Calculations on the reaction GaCl2* → GaCl* + Cl* (decomposition of an adsorbed fragment; the group's Cl moves to a surface In atom that is three or more bonds from its site, and its Ga atom bonds to a surface N atom that is two bonds from its site) at two bonded surface atoms (In-H and N-GaCl2) on otherwise unpassivated InN(10-10) surface (A = 1.61 nm² per surface cell) with r²SCAN+rVV10 (remark: the surface rearranged as it relaxed) yield a TS distance between the Cl and In atoms that become bonded of 4.16 angstrom, a TS distance between the Ga and N atoms that become bonded of 2.72 angstrom, a transition-state interatomic distance of the Ga–Cl bond broken in the reaction of 3.33 angstrom and a lower bound on ν_imag at the transition state of 55 cm^-1.
Calculations on the recoil ejection of O from the surface of p(2×2)-reconstructed Ge(100) slab (initially adsorbate-free, tilted dimers) with O added at a surface density of 3.1 nm⁻² (O atom 0.13 Å below the topmost atom, with 2 O-Ge bonds to the surface, recoil along the outward surface normal, 1.28 nm² cell, 0 K) with PBEsol on r²SCAN geometries (remark: the same calculation in r2SCAN missed its lab check on differences between elements' cohesive energies) yield an unrelaxed removal energy of neutral O (all atoms fixed) of 7.24 eV.